Task: estimate the r²SCAN on HSE06 geometries result for an Ag-on-Sn substitution (Ag_Sn) in tetragonal rutile tin dioxide (charge 0, spin 1/2, about C2h symmetry, nucleus: Sn with 6 O at 2.02 to 2.07 Å, 3.74 Å from the atom with the most spin, mean of 2 alike) (remark: the isotropic part lacks core polarization).
Answer: isotropic ¹¹⁹Sn hyperfine coupling constant A_iso 67.6 MHz and anisotropic part (A∥ − a)/2 of the ¹¹⁹Sn hyperfine interaction -4.12 MHz